Calculated properties

According to r²SCAN, the (010) orthorhombic CaNi2P4 surface [Fddd] (6.9 Å thin film) has an average nearest-neighbor distance of 2.223 Å, a film thickness measured between the outermost atomic centers of 5.773 Å and a minimum interatomic distance of 2.079 Å.

According to r2SCAN+rVV10, monoclinic Pd8Sn3 [C2/m] has a DOS near EF (about ±0.4 eV) of 0.389 states/eV per atom.

According to r2SCAN+D3(BJ), a neutral Te vacancy (site 3 of 7) in Bi2Sb4S2Te7 [P3m1] (45-atom cell) has a mean outward relaxation of the nearest neighbours around the defect of -0.185 Å and a maximum host-atom displacement Δr_max of 0.344 Å.

At the rVV10+SOC level, the (11-20) surface of BaBePH [P3m1] (6.0 Å film) shows a valence band maximum below the vacuum level of 3.76 eV.

According to HSE, Bi substituting for Sn in Pb3SnS4 [Pm] (1 in 4) (remark: doubtful: it includes the strain energy of another functional's geometry) has a substitution energy E_sub of 0.91 eV.

At the GGA-PBEsol level, a Pd-for-Sb substitution in rhombohedral SnSb2Te4 [R-3m] (site fraction 1/8) (remark: doubtful: it includes the strain energy of another functional's geometry) shows a substitution energy E_sub of 0.42 eV.

According to r²SCAN, a neutral Cu monovacancy in rhombohedral LaPdCuZn [R3m] (32 atoms/cell) has a mean outward relaxation of the nearest neighbours around the defect of -0.002 Å and a maximum host-atom displacement Δr_max of 0.154 Å.

According to HSEsol, a P-for-S substitution (site 1 of 3) in trigonal Ti3InS6 [P-3m1] (site fraction 1/18) has a DOS near EF (about ±0.4 eV) of 0.233 states/eV per atom.

According to LDA, a sheet of Nb2TiSe6 has a work function φ of 5.29 eV.

According to r²SCAN, Li2BaCaP2 [P-3m1] has a lattice parameter a of 4.424 Å and a unit-cell parameter c of 7.814 Å.

According to GGA-PBEsol, the (11-20) trigonal BaIrPdO6 surface [P312] (7.8 Å thin film) has a valence band maximum below the vacuum level of 5.76 eV.

According to r²SCAN, a P-for-O substitution (3-fold site) in monoclinic Y2ScAlO6 [C2/m] (site fraction 1/36) has a cell spin magnetic moment of 1 μ_B and a maximum site-projected spin moment of 0.392 μ_B.